According to r²SCAN, W replacing Zr at the I$_2$ fault, (0001) plane, in zirconium [No. 194] has a d$_{NN}$(W), site closest to fault plane of 3.078 Å, a W nearest-neighbour distance far from the fault plane of 3.023 Å and a V$_{rel}$ (far from the fault) of -10.0 Å³.
At the PBEsol level, substitutional W on the Cu site at the 1/2⟨110⟩ 60° dislocation in copper [No. 225] (b = 1/2⟨110⟩, ξ ∥ ⟨110⟩, (111) glide plane, defect repeated periodically every 7.6 Å along the line) shows a bulk value of the shortest W bond length of 2.54 Å and a Löwdin partial charge of W in bulk material of -0.63 e.
At the r²SCAN level, interstitial tungsten atom at the Frank partial dislocation bounding an extrinsic stacking fault in silicon [No. 227] (Burgers vector 1/3⟨111⟩, line along ⟨110⟩, fault plane (111), core structure: 5/7 ring, with every atom fourfold, one defect per 15.4 Å of line) shows a d$_{NN}$(W) at the dislocation core, q = 0 of 2.31 Å, a Löwdin Q(W), core site, charge state 0 of 0.16 e, a distance r from the core center, most stable site, charge state 0 of 0.9 Å and an excess Voronoi volume of its most stable site in the clean dislocation core, for charge state 0 of 1.5 %.
According to PBEsol, W on Au's site at the 1/2⟨110⟩ 60° dislocation in Au [Fm-3m] (Burgers vector 1/2⟨110⟩, line along ⟨110⟩, glide plane (111), one defect per 8.7 Å of line) has a bulk value of the shortest W bond length of 2.84 Å and a Löwdin partial charge of W in bulk material of -0.20 e.